Simulation summary

PdSi (Pnma), 0.2 at.% excess Pd / PBEsol + dilute-defect thermodynamics (remark: the same calculation in r2SCAN missed its lab check on diffusion in compounds; a lower path may exist) / effective activation energy for Pd vacancy-mediated diffusion along the a axis at 300 °C (formation + migration): 4.14 eV / effective activation energy for diffusion along a via the Pd antisite-vacancy pair at 300 °C (formation + migration): 1.56 eV / effective activation energy for diffusion along a via the Si antisite-vacancy pair at 300 °C (formation + migration): 7.09 eV / Q_eff for a-axis diffusion via divacancies at 300 °C, E_f + Em: 2.62 eV / effective diffusion activation energy Ea at 300 °C, Si self-interstitial mechanism, a direction, sum of formation and migration energies: 4.49 eV
palladium silicide (P-62m, hexagonal), Si excess of 0.2 at.% / PBEsol + dilute-defect thermodynamics (remark: the same calculation in r2SCAN missed its lab check on diffusion in compounds; the crystal distorts easily, so it may depend on the cell) / total effective activation energy (vacancy formation plus migration) for diffusion perpendicular to the c axis by Pd vacancies at 300 °C: 1.88 eV / effective activation energy of diffusion perpendicular to the c axis at 300 °C, Pd interstitial mechanism, formation and migration included: 1.45 eV